When MgCd3O4 (P-43m) is calculated with GGA-PBE, the crystal density is 5.631 g/cm³, the mean distance to the closest neighbouring atom is 2.088 angstrom, the unit-cell parameter a is 5.006 angstrom and the ⟨d$_{NN}$⟩ (Cd site, 4-fold coordination) is 2.228 angstrom.